First-principles data

r²SCAN0 predicts that tetragonal DyYV2O8 (I-4) (using the YInV2O8 cell parameters) has a calculated band gap of 5.05 eV.

DFT-PBEsol gives orthorhombic SrY2CoO5 (Immm) (-2.4% equibiaxial strain in (001)) a volume of 12.4 Å³/atom.

DFT-PBE gives SnGeO4 (P21/c) a lattice constant a of 5.541 Å, a lattice constant b of 4.693 Å, a lattice constant c of 5.556 Å, a density of 6.351 g/cm³, a mean distance to the nearest neighbour of 1.936 Å and a β of the conventional cell of 112.5 °.

PBE+SOC gives tetragonal AgCuAl2S4 (I-4) (using the AgCuGa2S4 cell parameters) a calculated smallest direct gap of 1.449 eV.

PET-OMat-S (machine-learned potential) predicts that rhombohedral ordered Zr0.25Ti0.75N (R-3m) (-1.5% equibiaxial strain in (0001)) has an energy relative to the unstrained cell of 6.452 meV/atom and a mean in-plane stress, positive in tension of -6.943 GPa.

PBE0@PBE predicts that 2H-silver aluminate (+4.5% equibiaxial strain in (0001)) has a calculated smallest direct gap of 5.045 eV.

PET-OMAD-S+D3(BJ) (machine-learned potential) gives BaMg2Bi2 (P-3m1) (-1.5% biaxial strain in the (0001) plane) (remark: without LO-TO splitting) a highest zone-center phonon of 231 cm-1.

DFT-PBE gives cubic LiCuMn4S8 (F-43m) (using the LiCuTi4S8 cell parameters) a largest spin moment on one atom of 2.943 μB.

DFT (LDA) gives tetragonal silicon disulfide (I-42d) (remark: doubtful: it includes the strain energy of another functional's geometry) an energy relative to the Ibam structure of -16.47 meV/atom.

LDA (VWN) gives orthorhombic ordered Ta0.25Nb0.75N (Cmmm) a density of states within about 0.2 eV of the Fermi level of 0.467 states/eV per atom.

WC gives Pd2GeSi (Pmn21) a density of states within about 0.2 eV of the Fermi level of 0.257 states/eV per atom.

DFT-PBEsol gives monoclinic In3Na5O4 (C2/m) a volume of 17.2 Å³/atom.

PBE+rVV10L gives monoclinic Zr3GeO8 (C2/m) (using the Sn3GeO8 cell parameters) a hole mass (harmonic mean over directions) of 2.110 m_e.

PET-OMAD-S (machine-learned potential) gives InSc3N4 (Cmmm) a shear modulus (Hill average) of 127.1 GPa, a Young's modulus (Hill average) of 313.8 GPa, a Poisson's ratio (Hill average) of 0.235, a longitudinal speed of sound in a polycrystal of 8.148 km/s, a transverse speed of sound in a polycrystal of 4.797 km/s and an elastic Debye temperature of 701.4 K.

DFT-PBEsol predicts that hexagonal FePd (iron palladium) (P63/mmc) has a density of states within about 0.2 eV of the Fermi level of 0.782 states/eV per atom, a mean Fermi velocity of 3.684 10⁵ m/s, a spin polarisation near the Fermi level of -63.43 % and a largest spin moment on one atom of 2.839 μB. Experiment gives FePd (CuAu type, P4/mmm) an ordered moment of 2.9 μB (for Fe, ordered state).

DFT-r2SCAN predicts that hexagonal LiCl (lithium chloride) (P63mc) (uniaxially strained by +1.6% along [0001], zero transverse strain) has a calculated smallest direct gap of 6.514 eV. In experiments on unstrained LiCl (NaCl structure, Fm-3m), the band gap is 9.4 eV.

PET-OMAD-S (machine-learned potential) gives trigonal ordered Hg0.25Zn0.75Te (P3m1) a shear modulus (Hill average) of 18.46 GPa, a Young's modulus (Hill average) of 48.80 GPa, an elastic constant C11 of 69.75 GPa, an elastic constant C12 of 36.39 GPa, an elastic constant C13 of 27.29 GPa and an elastic constant C33 of 90.31 GPa.

DFT-PBE predicts that Ga2AsBi (P-4m2) (-0.75% biaxial strain in the (110) plane) has an energy relative to the unstrained cell of 0.761 meV/atom and a mean in-plane stress, positive in tension of -0.520 GPa.

DFT-PBE gives cubic EuBaHfTiO6 (F-43m) (-1% equibiaxial strain in (001)) a density of 7.652 g/cm³, a mean distance to the nearest neighbour of 2.160 Å, a shortest distance from O to its first shell of neighbours of 1.966 Å, a longest distance from O to its first shell of neighbours of 2.087 Å and a strain normal to the (001) plane of 0.619 %.

DFT-PBE predicts that WC-type VN (P-6m2) (remark: without LO-TO splitting) has a highest zone-center phonon of 584 cm-1.

HSE06@PBE gives hexagonal GaBS2 (P-6m2) (-2.4% equibiaxial strain in (0001)) a calculated smallest direct gap of 3.739 eV.

HSE06@PBE predicts that ZrBr4 (P2/c) (on the lattice of ZrCl4) has a calculated smallest direct gap of 3.687 eV.

PBEsol+D3 predicts that trigonal Mg2HgPAs (P3m1) (remark: doubtful: it includes the strain energy of another functional's geometry) has a formation energy of -0.37 eV/atom.

DFT-r2SCAN gives tetragonal Cu3SbSe4 (I-42m) ([110], [001] shear strain component = +4.5%) a density of states within about 0.2 eV of the Fermi level of 0.267 states/eV per atom, an energy relative to the unstrained cell of 4.649 meV/atom and a shear stress of 1.452 GPa.